Computed values

Q: What does rev-vdW-DF2 give for one O-for-Si substitution 4.4 Å deep in C54-type TiSi₂(111) with Si termination (lattice parameters a < b < c, O moves off the lattice site on relaxation) (remark: this method missed its lab check on pure metals; the clean surface is partly reconstructed)?
A: The substitutional formation energy E_f (μ_O from gaseous H₂O minus H₂, μ_Si from bulk solid Si) is 1.59 eV.

Q: What does ωB97M-V//r2SCAN+rVV10 give for the reaction O-H* + SiH2I2 → O-SiH2I* + HI (first ligand exchange) on α-cristobalite SiO2(101) with 4.9 single silanols per nm² (1.63 nm² cell) (remark: r2SCAN+rVV10 missed its lab check on barriers)?
A: The barrier height referenced to the adsorbed state is 0.74 eV, the relative energy of the transition state (zero = separated reactants) is 0.19 eV, the reverse barrier from the adsorbed products is 0.90 eV and the effective energy barrier including the desorption step (largest climb from any state to any later state) is 0.74 eV.

Task: estimate the LAK on r2SCAN geometries result for an O atom (bonded to 1 Ga and 2 Zn; 2.93 Å from the defect) at an O vacancy holding one H (charge -1; as H on metal; the missing O was bonded to 1 In and 3 Zn; nearest metals Zn at 1.7 Å, Zn at 1.9 Å, Zn at 2.6 Å, In at 3.1 Å and Ga at 3.3 Å) in non-crystalline InGaZnO₄ (remark: such values missed their lab check; a learned potential made the glass; metals trap two of the electrons, and in HSE06 such forms are almost never as stable as charge +1).
Answer: ¹⁷O quadrupole coupling constant (C_Q) 4.49 MHz

Task: estimate the rev-vdW-DF2 result for the reaction Ru(Me-amd)2(CO)2(g) + 3 [AlH(CH3)2]2(g) → RuAl6(s) + 2 CH3CHNCH3(g) + CH2NH(g) + HCN(g) + 2 CO(g) + 3 H2(g) + 12 CH3(g) (Me-amd: N,N'-dimethylacetamidinate) (remark: this method missed its lab check, putting depositions too far uphill).
Answer: reaction energy (electronic) 26.08 eV, Gibbs free energy change at 200 °C for gaseous reactants and products each at 1 bar 13.19 eV, Gibbs free energy change at 300 °C for gaseous reactants and products each at 1 bar 10.85 eV and Gibbs free energy change at 400 °C for gaseous reactants and products each at 1 bar 8.54 eV

Task: estimate the harmonic transition-state theory on optB88-vdW//rev-vdW-DF2 result for the formation of 2 H* from surface-bound H₂ on the (0001) facet of Ru with CH₂CHCHCH₂ already adsorbed at an areal density of 2.0 nm⁻² (slab area 1.02 × 10⁻¹⁴ cm² per cell) (remark: the same calculation in rev-vdW-DF2 missed its lab check on clean surfaces' barriers).
Answer: log₁₀(k_−1/s⁻¹), reverse step, per site with θ = 1 for each reacting adsorbate, T = 300 °C 8.0 and log10(sr) at 300 °C, with sr the reactive sticking coefficient without blocking by the layer 0.0

Q: What does B3LYP-D4/C-PCM with 12 explicit outer waters give for the aqueous [Zr(C₂O₄)(H₂O)₆]²⁺ ion (dodecahedral, singlet, ligand bound by 2 carboxyl O; ligand, in any protonation state: oxalate)?
A: The average Zr–O(carboxyl) bond length is 2.185 Å, the average Zr–OH₂ bond length is 2.239 Å, the nHB donated to outer-shell waters is 11 and the number of hydrogen bonds donated to the solute by outer-shell water molecules is 3.

Task: estimate the r2SCAN result for an O vacancy near the interface of SiO2 on Si0.75Ge0.25(001) strained to Si (0.7 Å into the amorphous SiO2 from interface 2, at a site bonded to 2 Si) (remark: one site in one model; one charge is only metastable; the same calculation in HSE06 missed its lab check).
Answer: +2/+1 trap level above the Si₀.₇₅Ge₀.₂₅ valence band edge -0.45 eV, +2/0 trap level above the Si₀.₇₅Ge₀.₂₅ valence band edge -1.23 eV and +1/0 trap level above the Si₀.₇₅Ge₀.₂₅ valence band edge -2.01 eV

Task: estimate the PBEsol (partly with r2SCAN force constants) + T-matrix and Boltzmann transport result for Na on Si's site in beta-Si3N4 [P63/m] (charge -3, no free-carrier scattering, 1e20 defects/cm³) (remark: the same calculation in r2SCAN missed its lab check on dopants that give free carriers; this method makes the pure crystal's conductivity far too high).
Answer: average defect scattering rate of 2 THz phonons from mass contrast alone 0.0051 ns⁻¹, average defect scattering rate of 3 THz phonons from mass contrast alone 0.031 ns⁻¹, average defect scattering rate of 4 THz phonons from mass contrast alone 0.076 ns⁻¹, average defect scattering rate of 6 THz phonons from mass contrast alone 0.54 ns⁻¹, average defect scattering rate of 8 THz phonons from mass contrast alone 1.8 ns⁻¹ and average defect scattering rate of 12 THz phonons from mass contrast alone 2.8 ns⁻¹

Task: estimate the a collision-limit estimate on CCSD(T)//PBE0-D3(BJ) with Lindemann falloff result for the gas-phase reaction Al(iPr-amd)I2 → Al(iPr-amd)I + I (iPr-amd: N,N'-diisopropylacetamidinate) (remark: not checked against measurements).
Answer: log₁₀ kub (s⁻¹), upper bound at T = 300 °C and p(N₂) = 100 Pa -16.3

Q: What does optB88-vdW//rev-vdW-DF2 give for atomic H adsorbed on Ni/Si-terminated NiSi(111) precovered with 2.6 H per nm² (slab area 1.54 × 10⁻¹⁴ cm² per cell) (remark: the same calculation in rev-vdW-DF2 missed its lab check on clean surfaces; the layer rearranges into a higher form than its reference, and a lower one may exist; the clean surface's cell may differ in width)?
A: The adsorption energy relative to that on the clean surface (positive = destabilized) is 0.39 eV.

Q: What does r2SCAN ΔSCF on r2SCAN+rVV10 geometries give for a surface Si atom (bonded to 3 Co and 2 Si, and to Cl of the adsorbate; level with the adsorbate-free surface's top heavy atom; one of 2 alike) beside intact adsorbed InCl3 on adsorbate-free (111) surface of CoSi₂ with Si/Co/Si as its top three atomic layers (θ = 0.91 nm⁻²) (remark: its lab check passed, but had no case like this; at best metastable, as a reacted form is lower)?
A: The EB(Si 2p3/2) (EF = 0, calibrated to one experimental line) is 99.68 eV, the Si 2p3/2 binding energy shift relative to the substrate peak is 0.29 eV, the ΔBE_initial(Si 2p3/2) vs. substrate peak is 0.33 eV and the core-hole screening contribution to the Si 2p3/2 BE shift relative to the substrate signal is -0.04 eV.

Q: What does RPBE give for W [Im3̄m] ((112)[111̄] shear loading, all other σij = 0) (remark: the same calculation in r2SCAN missed its lab check; in r2SCAN an instability sets in before the peak)?
A: The ideal shear strength τ_max (first peak of true stress vs. strain) is 25.2 GPa.

Q: What does LDA give for a periodic stack of TiO₂ and SnO₂ (100) layers sharing one rutile lattice (1 and 3 cation planes in turn, stress-free, space group P2, the ideal rutile cell's axes, single domain at 0 K and fixed strain) (remark: the same calculation in r2SCAN+rVV10 missed its lab check; undoped rutile TiO2 comes out much too soft)?
A: The smallest principal component of the static permittivity tensor is 15.0, the middle principal value of the diagonalised static permittivity tensor is 18.0 and the maximum principal static relative permittivity is 21.0.

Task: estimate the optB88-vdW//rev-vdW-DF2 result for HCOOH* → COOH* + H* on Ir(211) (remark: not checked against measurements).
Answer: ΔrE for separately adsorbed species -0.94 eV

Task: estimate the a collision-limit estimate on CCSD(T)//PBE0-D3(BJ) result for the gas-phase reaction PMe2(OiPr) → PMe2 + OiPr (remark: not checked against measurements).
Answer: log10 of an upper bound on the high-pressure rate constant in s⁻¹ at 200 °C -20.5, log10 of an upper bound on the high-pressure rate constant in s⁻¹ at 300 °C -13.5 and log10 of an upper bound on the high-pressure rate constant in s⁻¹ at 400 °C -8.6

Task: estimate the scalar-relativistic r2SCAN result for an isolated neutral S–Mo atom pair (lowest unrestricted SCF solution located).
Answer: expectation value of the S² operator with the atoms 0.2 Å apart 2.07, expectation value of the S² operator with the atoms 0.25 Å apart 2.07, expectation value of the S² operator with the atoms 0.3 Å apart 2.05, expectation value of the S² operator with the atoms 0.35 Å apart 6.00, expectation value of the S² operator with the atoms 0.4 Å apart 0.00 and expectation value of the S² operator with the atoms 0.45 Å apart 0.00

Q: What does PBEsol ΔSCF on HSE06 geometries give for the mean line of the regular O atoms inside the amorphous SiO2 in a stack of SiO₂-capped Si₀.₅Ge₀.₅(001) pseudomorphically strained to silicon (remark: one small model of the interface; the alloy is an ordered stand-in)?
A: The O 1s binding energy relative to the Si₀.₅Ge₀.₅ VBM, calibrated to one measured peak is 533.27 eV.

Task: estimate the CCSD(T)//PBE0-D3(BJ) result for the gas-phase reaction Mn(MeCp)(CO)3 + HF → MnF(CO)3 + MeCpH (remark: not checked against measurements; a large T1 diagnostic).
Answer: ΔrH(298 K) 213.9 kJ mol⁻¹

Task: estimate the r2SCAN+rVV10 on rescaled rev-vdW-DF2 geometries result for antisite silicon on the cobalt sublattice of CoSi at 0.1 Å depth from the Co/Si-terminated (100) surface (remark: the same calculation in rev-vdW-DF2 missed its lab check on pure metals; the slab may have a lower magnetic state; run without spin, though it may be magnetic).
Answer: solute segregation energy (zero at the corresponding site 4.3 Å deep, negative where this site is more stable) -2.20 eV

Q: What does HSE06 on r2SCAN geometries give for a Ga atom (bonded to 4 O at 1.81 to 1.90 Å) (the higher in coupling of 2 such) in non-crystalline In–Ga–Zn oxide with [In]:[Ga]:[Zn] = 2:2:1 (undefected host, quenched structure no. 3) (remark: such values missed their lab check; a learned potential made the glass)?
A: The nuclear quadrupole coupling constant C_Q of ⁷¹Ga is 19.2 MHz.

Q: What does r2SCAN+rVV10 give for a 3-atom Sb nanocluster on the CH₃-capped Si(111) surface, one CH₃ per top Si atom (lowest-energy 3D or upright configuration)?
A: The d_min(Sb-Sb) in the cluster is 2.70 Å, the distance to the nearest surface H atom is 3.37 Å, the net Bader charge of the cluster is 0.03 e, the total Hirshfeld spin moment of the cluster is 0.9 μB and the E_adh (vs. isolated cluster at its as-adsorbed geometry, positive if bound) is 0.30 eV.

Task: estimate the harmonic transition-state theory on optB88-vdW//rev-vdW-DF2 result for hydrogen transfer from adsorbed Ti(CH₃) to the Si-terminated TiSi(210) surface (b < c < a setting) to form adsorbed Ti(CH₂) (remark: the same calculation in rev-vdW-DF2 missed its lab check on barriers).
Answer: log10 kf(200 °C) in s⁻¹ 3.6, log10 kf(300 °C) in s⁻¹ 5.3, log10 kf(400 °C) in s⁻¹ 6.5 and log₁₀(k_−1/s⁻¹), reverse step, per site with θ = 1 for each reacting adsorbate, T = 300 °C 8.6

Q: What does r2SCAN+rVV10 give for a freestanding (011̄2)-oriented α-Al₂O₃ (corundum structure, R3̄c) film 8 cation layers thick (reference cell for hkl: 4.8 × 4.8 × 13.0 Å, adsorbate loading per face: 2 H₂O per 24 Å²) (remark: not checked against measurements; sensitive to the arrangement of H)?
A: The magnitude of the vacuum-level step across the film is 0.01 eV and the ionization energy shift with respect to the bare film (referenced to the bulk band edge, average of both faces) is -0.51 eV.

Task: estimate the rev-vdW-DF2 on r2SCAN+rVV10 geometries result for one Cd atom on free-standing monolayer 1H-WSe2 with one W vacancy (remark: the same calculation in r2SCAN+rVV10 missed its lab check).
Answer: binding energy at the most stable site, relative to the free atom (positive = bound) 1.45 eV and lowest-energy-site energy with respect to an adatom on the pristine monolayer -1.29 eV